Computed values

bare, unpassivated (110) In<sub>0.5</sub>Ga<sub>0.5</sub>As, surface As atom (bonded to Ga and As, and to Cl of the adsorbate; 0.1 Å above the adsorbate-free surface's top heavy atom) beside reacted ClF3 (split into Cl (on As and In), F (on Ga), F (on In) and F (on Ga and In)), surface coverage 0.69 nm⁻²
functional: r2SCAN on r2SCAN+rVV10 geometries
remark: the alloy is an ordered stand-in; other products may be lower; less sure, as electrons probably drifted into a level that the hole pulls down
As Bader charge (core-hole state, incl. hole charge): 0.01 e